An Y dopant on a Cd site in cubic ordered Mg0.75Cd0.25Te (P-43m, no. 215) (ordered alloy) was studied in DD-RSH-CAM, where its r_min(Y–Te), charge state q = 0 equals 2.93 Å and its Δr(Y) from the lattice site, q = 0 equals 0.46 Å.